r2SCAN+rVV10 predicts that a bilayer of PtSSe (S-Pt-Se from the bottom) on PtSSe (Se-Pt-S from the bottom) midway between AcB CaB and AcB AbC stacking (sites lettered from the bottom, anions in capitals) (remark: not checked against measurements) has an energy relative to AcB CaB stacking of 26.31 meV per unit cell and a d_int (distance between the layers' facing atomic planes) of 2.966 Å.